Calculations on the O_i (q = 0) defect in orthorhombic ordered InP0.4As0.6 (No. 44) (30-atom supercell, referenced to the pure elements) with r2SCAN+rVV10 (remark: doubtful: it includes the strain energy of another functional's geometry) yield a ΔEf of -1.62 eV.

With PBEsol, we obtain for the S_i (q = 0) defect in tetragonal S1 Si1 Zr1 (No. 129) (24-atom supercell at -2.4% equibiaxial strain parallel to (001), pure elements as reservoirs) a ΔEf of 5.25 eV.

With rev-vdW-DF2, we obtain for a neutral W vacancy in WNi (P4/mmm) (32-atom cell, W-rich) (remark: doubtful: it includes the strain energy of another functional's geometry) a ΔEf of 1.72 eV.

With LDA, we obtain for the V_Hf (q = 0) defect (site 1 of 3) in rhombohedral C3 Hf3 N1 Ti1 (No. 160) (32-atom supercell, referenced to the pure elements) (remark: doubtful: it includes the strain energy of another functional's geometry) a ΔEf of 9.55 eV.

Calculations on a neutral In vacancy (site 1 of 3) in ScIn3O6 (R3) (30-atom cell, from the pure elements) with LDA (remark: doubtful: it includes the strain energy of another functional's geometry) yield a ΔEf of 8.85 eV.

With PBEsol, we obtain for a neutral O interstitial in ScAlN2 (P3m1) (36-atom cell, from the pure elements) a ΔEf of -0.65 eV.

Calculations on the N_i (q = 0) defect in tetragonal Cu2Zn intermetallic (No. 139) (27-atom supercell, referenced to the pure elements) with MACE-MPA-0 (machine-learned potential) yield a ΔEf of 1.83 eV.

Calculations on a neutral Al vacancy (site 1 of 2) in GaAl2BAs4 (Cm) (32-atom cell, from the pure elements) with PBEsol (remark: doubtful) yield a ΔEf of 2.49 eV.

With PBE, we obtain for a neutral In-on-Al antisite in ZnAlInSe4 (I-4) (35-atom cell, from the pure elements) a ΔEf of 0.86 eV.

Calculations on the V_Sc (q = 0) defect in cubic ordered Ga0.25Sc0.75N (No. 215) (32-atom supercell, referenced to the pure elements) with r2SCAN (remark: doubtful: it includes the strain energy of another functional's geometry) yield a ΔEf of 9.47 eV.

Calculations on the Ti_Ta (q = 0) defect in cubic TiTaRe2 intermetallic (No. 225) (32-atom supercell, referenced to the pure elements) with PET-OMat-S (machine-learned potential) yield a ΔEf of 0.23 eV.

With PBEsol, we obtain for the V_P (q = 0) defect (site 3 of 3) in monoclinic As3 Ga8 P3 Sb2 (No. 6) (32-atom supercell, referenced to the pure elements) a ΔEf of 2.80 eV.

Calculations on the Al_Ru (q = 0) defect in TiSi2-type RuAl2 (24-atom supercell, Ru-rich conditions) with PBEsol yield a ΔEf of 4.86 eV.

With PET-OMat-S (machine-learned potential), we obtain for the V_N (q = 0) defect (next to 6 Ti) in trigonal zirconium titanium nitride ZrTi2N3 (No. 164) (24-atom supercell, referenced to the pure elements) a ΔEf of 2.72 eV.

Calculations on a neutral W vacancy in TaW2N3 (P-6m2) (24-atom cell, from the pure elements) with PET-MAD-S 1.6 (machine-learned potential) yield a ΔEf of -2.55 eV.

With PBEsol, we obtain for the V_N (q = 0) defect (next to 3 Nb and 3 Ti) in trigonal titanium niobium molybdenum nitride Ti2NbMoN4 (No. 164) (32-atom supercell, referenced to the pure elements) a ΔEf of 3.43 eV.

Calculations on the V_Zn (q = 0) defect (next to 3 S and 1 Se) in trigonal Mg1 S1 Se1 Zn1 (No. 156) (48-atom supercell, referenced to the pure elements) with r2SCAN yield a ΔEf of 4.58 eV.

With MACE-MPA-0 (machine-learned potential), we obtain for the V_O (q = 0) defect (next to 1 Mg and 3 Zn) in trigonal magnesium cadmium zinc oxide MgCdZn2O4 (No. 156) (32-atom supercell, referenced to the pure elements) a ΔEf of 4.62 eV.

With PBE, we obtain for the Al_W (q = 0) defect in tetragonal WMoCuAl5 intermetallic (No. 123) (32-atom supercell, referenced to the pure elements) a ΔEf of 1.47 eV.

Calculations on the As_C (q = 0) defect in Nb2CAs MAX phase (No. 194) (32-atom supercell, referenced to the pure elements) with vdW-DF-C09 (remark: doubtful: it includes the strain energy of another functional's geometry) yield a ΔEf of 2.16 eV.

With PBE, we obtain for the Vac_Si (q = 0) defect (site 2 of 3) in trigonal C5 Si3 V2 (No. 156) (40-atom supercell, referenced to the pure elements) a ΔEf of 5.75 eV.

Calculations on the V_P (q = 0) defect (next to 1 Cu and 3 Zn) in trigonal yttrium copper zinc phosphide YCuZnP2 (No. 156) (30-atom supercell, referenced to the pure elements) with PBEsol yield a ΔEf of 2.64 eV.

With PBE+D3(BJ), we obtain for the O_i (q = 0) defect in monoclinic aluminum chloride AlCl3 (No. 12) (in-plane strain: -1.5% biaxial, plane: (001), cell size: 32 atoms, μ_Al at the Al-rich limit) a ΔEf of -0.02 eV.

With PET-MAD-S 1.6 (machine-learned potential), we obtain for the W_Mo (q = 0) defect in tetragonal Nb2W2Mo intermetallic (No. 139) (25-atom supercell, referenced to the pure elements) a ΔEf of 0.21 eV.